Within r2SCAN, B2 Be2 Ca1 F1 K1 O6 in P-31c is found to have a ΔHf of -2.97 eV/atom.
Within r2SCAN, BaAuO2 (barium gold oxide) in C2/m (remark: without LO-TO splitting) is found to have a highest Γ-point phonon frequency of 593 cm^-1.
Electron transport in wurtzite InSb in P63mc was studied in HSE06+SOC, where its Seebeck coefficient (1e+18 cm⁻³ doping, 900 K) equals -130 μV K⁻¹ and its Seebeck coefficient (1e+19 cm⁻³ doping, 900 K) equals -124 μV K⁻¹.
Experimentally, K2Pb2O3 (I213) has a density of 5.98 g/cm³ (cubic). K2Pb2O3 (potassium lead oxide) in I213 was studied in r2SCAN, where its E_hull equals 0.0 meV atom⁻¹, its energy of cohesion equals 3.69 eV/atom, its density equals 5.95 g/cm3 and its SOC-corrected formation energy equals -1.364 eV/atom.
the Hf-Fe-Rh-Al compound HfFeRhAl in F-43m was studied in r2SCAN (remark: may be too low, without LO-TO splitting), where its high-frequency edge of the phonon DOS equals 348 cm^-1.
Within PBEsol, Fe3Ga2 in R-3m is found to have an electrical resistivity at 300 K of 31.0 μΩ·cm.
Within r2SCAN+U and HSE06, CoPtF6 in R-3 is found to have a total (electronic + ionic) dielectric constant of 4.8.
La2Ni2O5 (lanthanum nickel oxide) in C2/c (calculated at 300 K) was studied in r2SCAN+U, where its frequency at which the normalised accumulated lattice thermal conductivity reaches 50% equals 51 cm^-1 and its frequency at which the normalised accumulated lattice thermal conductivity reaches 90% equals 203 cm^-1.
Ce3 Ge1 Na1 S7 in P63 (calculated at 600 K) was studied in r2SCAN, where its a-axis phonon thermal conductivity κph equals 0.96 W m⁻¹ K⁻¹, its κph ∥ b equals 0.96 W m⁻¹ K⁻¹ and its lattice thermal conductivity along the c axis equals 1.3 W m⁻¹ K⁻¹.
Electron transport in Ba4PdO6 (barium palladium oxide) in R-3c was studied in r2SCAN+SOC, where its highest power factor normalised by the relaxation time at 300 K equals 19 ×10¹⁰ W/(m K² s), its highest power factor normalised by the relaxation time at 600 K equals 20 ×10¹⁰ W/(m K² s) and its highest power factor normalised by the relaxation time at 900 K equals 18 ×10¹⁰ W/(m K² s).
Within r2SCAN+rVV10, MnAsS4 in C2/m is found to have a vibrational free energy F_vib at T = 50 K of 43 meV atom⁻¹, a vibrational free energy F_vib at T = 100 K of 41 meV atom⁻¹, a vibrational free energy F_vib at T = 200 K of 29 meV atom⁻¹, a vibrational free energy F_vib at T = 298 K of 7 meV atom⁻¹, a vibrational free energy F_vib at T = 600 K of -100 meV atom⁻¹ and a vibrational free energy F_vib at T = 1000 K of -302 meV atom⁻¹.
Within r2SCAN, the Sn 3d level in Th-Ni-Sn compound ThNiSn in F-43m (reference: white tin, in space group 141) is found to have a core-level-to-VBM binding energy difference of 484.14 eV, a core-level shift of -0.76 eV, an initial-state shift of -1.01 eV and a screening contribution to ΔEB of 0.26 eV.
The Ir 4f level in B19 WIr in Pmma (reference: iridium, in space group 225) was studied in r2SCAN, where its BE relative to EF equals 60.44 eV, its core-level shift equals -0.36 eV, its initial-state shift equals -0.56 eV and its screening contribution to ΔEB equals 0.20 eV.
Within r2SCAN, P2 S8 Zn3 in P-4n2 (calculated at 600 K) is found to have a cubic-to-harmonic force ratio in percent at classical thermal displacements of 23, a percentage contribution of four-phonon processes to the scattering of heat-carrying phonons of 18 and a coherence contribution to lattice thermal conductivity in percent of 11.
Cd2 S1 Te1 in R3m was studied in r2SCAN and r2SCAN+rVV10, where its high-frequency dielectric constant equals 6.88, its ionic dielectric constant equals 3.62, its index of refraction (n) equals 2.62, its n_max − n_min equals 0.047, its reflectance in the transparent region below the gap equals 0.201 and its electronic contribution to the polarizability equals 18.7 Å³ per formula unit.
As3 Ge2 Si1 in C2/m (calculated at 300 K) was studied in r2SCAN+rVV10, where its a-axis phonon thermal conductivity κph equals 5.7 W m⁻¹ K⁻¹, its κph ∥ b equals 35 W m⁻¹ K⁻¹ and its lattice thermal conductivity along the c axis equals 7.6 W m⁻¹ K⁻¹.
Free holes in C8H4O4Sn in C2 was studied in HSE06+SOC (remark: The holes are so heavy that they may hop rather than move in bands, which the calculation assumes), where its Seebeck coefficient (1e+18 cm⁻³ doping, 600 K) equals 756 μV K⁻¹, its Seebeck coefficient (1e+19 cm⁻³ doping, 600 K) equals 557 μV K⁻¹, its Seebeck coefficient (1e+20 cm⁻³ doping, 600 K) equals 358 μV K⁻¹ and its Seebeck coefficient (1e+21 cm⁻³ doping, 600 K) equals 150 μV K⁻¹.
Within r2SCAN+rVV10, Tb7RhBr12 (terbium rhodium bromide) in R-3 is found to have a ΔHf of -1.85 eV/atom.
Electrons in Ba2ZnBiAs in P21/m was studied in HSE06+SOC, where its Seebeck coefficient (1e+18 cm⁻³ doping, 600 K) equals -573 μV K⁻¹, its Seebeck coefficient (1e+19 cm⁻³ doping, 600 K) equals -456 μV K⁻¹, its Seebeck coefficient (1e+20 cm⁻³ doping, 600 K) equals -263 μV K⁻¹ and its Seebeck coefficient (1e+21 cm⁻³ doping, 600 K) equals -96 μV K⁻¹.
Within r2SCAN, V2O5 (vanadium oxide) in Cc is found to have a specific heat at constant volume at 298 K of 0.688 J/g·K.
Ga2 Mg2 S1 Se4 in P-3m1 (calculated at 300 K) was studied in r2SCAN+rVV10, where its frequency at which the normalised accumulated lattice thermal conductivity reaches 50% equals 54 cm^-1 and its frequency at which the normalised accumulated lattice thermal conductivity reaches 90% equals 108 cm^-1.
Within r2SCAN+SOC, As4 Cd1 In4 Se1 in R3m (remark: The undoped crystal's own electrons and holes change the coefficient by 10 μV/K or more up to 10¹⁸ per cm³ at 300 K, up to 10¹⁹ at 600 K and up to 10²⁰ at 900 K, and the second set's often at heavier doping and lower temperature too. Those values, of which some even have their sign reversed, hang on the gap, and on giving electrons and holes the same relaxation time. r2SCAN usually makes a gap too narrow. HSE06 gives these bands a gap of 0.35 eV) is found to have an intrinsic σ/τ at 300 K of 0.17 ×10¹⁸ per Ω m s, an intrinsic σ/τ at 600 K of 0.69 ×10¹⁸ per Ω m s and an intrinsic σ/τ at 900 K of 1.5 ×10¹⁸ per Ω m s.
Within r2SCAN, Sr5Ga6O14 (strontium gallium oxide) in P21/c (calculated at 300 K) is found to have a cutoff frequency for 50% of the phonon heat transport in 100 nm grains of 60 cm^-1 and a cutoff frequency for 90% of the phonon heat transport in 100 nm grains of 291 cm^-1.
Within r2SCAN, KLiS (potassium lithium sulfide) in P4/nmm (calculated at 600 K) is found to have a cubic-to-harmonic force ratio in percent at classical thermal displacements of 29, a percentage contribution of four-phonon processes to the scattering of heat-carrying phonons of 16 and a coherence contribution to lattice thermal conductivity in percent of 12.